monoclinic Sn3PbO4 (#8), under 1 GPa
functional: LDA
m_e*: 0.25 m0

tetragonal AlInP2 (#115)
functional: MACE-MPA-0 (machine-learned potential)
lowest optical phonon frequency at Γ (imaginary shown as negative): 110.1 cm-1

monoclinic Mo2W2SeTe7 (#6)
functional: PBE+D3(BJ)
cell volume per atom: 24.1 Å3/atom

SnGeSb4Te8 (C2/m), -2.4% biaxial strain in the (100) plane
functional: LDA
density of states within about 0.4 eV of the Fermi energy: 0.435 states/eV per atom

orthorhombic AlCuMn2 (#47), +2.25% shear deformation between [010] and [100]
functional: PBEsol
density of states within about 0.2 eV of the Fermi energy: 0.805 states/eV per atom
mean Fermi velocity ⟨v_F⟩: 3.136 10⁵ m/s
spin polarization near E_F: -36.03 %
highest spin magnetic moment among all atomic sites: 2.625 μB
strain-induced change in total energy: 2.497 meV per atom

trigonal PtNa2C2 (#164)
functional: PET-OMat-S (machine-learned potential)
cell volume per atom: 18.7 Å3/atom

cubic TiInO3 (#221), lattice fixed to that of LaTiO3
functional: PBEsol
computed electronic band gap: 0.00 eV

orthorhombic WHfSiGe (#47)
functional: PET-OMAD-S (machine-learned potential)
ΔH_f: -0.15 eV/atom

tetragonal SnNiCoSi (#99)
functional: LDA
cell volume per atom: 13.3 Å3/atom

TaIrO4 (P21/c)
functional: r2SCAN+D3(BJ)-ATM
m_e*: 0.84 m0

orthorhombic NbScB4 (#47)
functional: optB88-vdW
density of states within about 0.2 eV of the Fermi energy: 0.124 states/eV per atom

rhombohedral BiFeO3 (R3c), +1.5% biaxial strain in the (0001) plane
functional: PBEsol
remark: doubtful
m_e*: 4.18 m0